{"formula": "the gas-phase dissociative electron attachment e⁻ + AlMe(SMe) → Al(SMe)⁻ + CH3", "xc": "ωB97M-V//ωB97X-D3(BJ)", "remark": "not checked against measurements", "reaction threshold energy from thermochemistry at 0 K [eV]": 1.39}
{"formula": "the gas-phase dissociative ionization e⁻ + In(CH2Ph)Cl2 → InCl2 + CH2Ph⁺ + 2 e⁻", "xc": "PBE0-D3(BJ)//ωB97X-D3(BJ)", "remark": "not checked against measurements", "reaction threshold energy from thermochemistry at 0 K [eV]": 9.32}
{"formula": "the gas-phase ion-pair formation e⁻ + Ru(C4H6)(CO) → Ru(C4H6)⁻ + CO⁺ + e⁻", "case": "ligand: butadiene", "xc": "B2GP-PLYP-D3(BJ)//ωB97X-D3(BJ)", "remark": "not checked against measurements", "reaction threshold energy from thermochemistry at 0 K [eV]": 16.13}
{"formula": "the gas-phase dissociative electron attachment e⁻ + GeH3(OiPr) → GeH2(OiPr)⁻ + H", "xc": "CCSD(T)//ωB97X-D3(BJ)", "remark": "not checked against measurements", "reaction threshold energy from thermochemistry at 0 K [eV]": 1.68}
{"formula": "dissociative electron capture by gaseous PbCl4 to give PbCl3⁻ and atomic chlorine", "xc": "CCSD(T)//ωB97X-D3(BJ)", "remark": "not checked against measurements", "reaction threshold energy from thermochemistry at 0 K [eV]": -2.29}
{"formula": "gas-phase ion-pair formation e⁻ + SiMe2(NHtBu) → SiMe2⁻ + NHtBu⁺ (rearranged) + e⁻", "xc": "ωB97M-V//ωB97X-D3(BJ)", "remark": "not checked against measurements", "reaction threshold energy from thermochemistry at 0 K [eV]": 7.65}
{"formula": "gas-phase reaction e + IrFCl3 → IrFCl2 + Cl⁺ + 2e", "xc": "ωB97M-V//ωB97X-D3(BJ)", "remark": "not checked against measurements", "reaction threshold energy from thermochemistry at 0 K [eV]": 15.25}
{"formula": "electron-induced heterolytic cleavage of gas-phase IrO into the Ir cation and the O anion", "xc": "PBE0-D3(BJ)//ωB97X-D3(BJ)", "remark": "not checked against measurements; a ground state's spin is unsure", "reaction threshold energy from thermochemistry at 0 K [eV]": 12.06}
{"formula": "gas-phase dissociative electron attachment e⁻ + Sn(vinyl)3 → Sn(vinyl)2 + C2H3⁻", "xc": "ωB97M-V//ωB97X-D3(BJ)", "remark": "not checked against measurements", "reaction threshold energy from thermochemistry at 0 K [eV]": 1.15}
{"formula": "the gas-phase dissociative ionization e⁻ + GeMeBr → GeMe⁺ + Br + 2 e⁻", "xc": "ωB97M-V//ωB97X-D3(BJ)", "remark": "not checked against measurements", "reaction threshold energy from thermochemistry at 0 K [eV]": 10.40}
{"formula": "dissociative electron capture by gaseous IrClBr2 to give IrBr2⁻ and atomic chlorine", "xc": "CCSD(T)//ωB97X-D3(BJ)", "remark": "not checked against measurements", "reaction threshold energy from thermochemistry at 0 K [eV]": -0.68}
{"formula": "gas-phase dissociative ionization e⁻ + ZrCpH3 → ZrCpH2 + H⁺ + 2 e⁻", "xc": "CCSD(T)//ωB97X-D3(BJ)", "remark": "not checked against measurements", "reaction threshold energy from thermochemistry at 0 K [eV]": 16.71}
{"formula": "gas-phase dissociative electron attachment e⁻ + ZrF2(NMe2)2 → ZrF(NMe2)2⁻ + F", "xc": "ωB97M-V//ωB97X-D3(BJ)", "remark": "not checked against measurements", "reaction threshold energy from thermochemistry at 0 K [eV]": 6.46}
{"formula": "gas-phase dissociative ionization e⁻ + SiCl4(PMe3) → SiCl3(PMe3)⁺ + Cl + 2 e⁻", "xc": "PBE0-D3(BJ)//ωB97X-D3(BJ)", "remark": "not checked against measurements", "reaction threshold energy from thermochemistry at 0 K [eV]": 8.95}
{"formula": "electron-induced dipolar dissociation of gaseous SiF2(OH) into SiF2⁺ and OH⁻", "xc": "CCSD(T)//ωB97X-D3(BJ)", "remark": "not checked against measurements", "reaction threshold energy from thermochemistry at 0 K [eV]": 12.39}
{"formula": "electron-induced dipolar dissociation of gaseous HCOCl into O⁻ and CHCl⁺", "xc": "PBE0-D3(BJ)//ωB97X-D3(BJ)", "remark": "not checked against measurements", "reaction threshold energy from thermochemistry at 0 K [eV]": 15.46}